Task: estimate the DFT (PBEsol) result for LuMn6Se8 (space group Fm-3m) (remark: not the ground state; without LO-TO splitting).
Answer: top zone-centre optical mode 241 1/cm

Task: estimate the DFT (PBEsol) result for Sr2LaTaO6 (space group R-3).
Answer: optical transition energy (median) 7.965 eV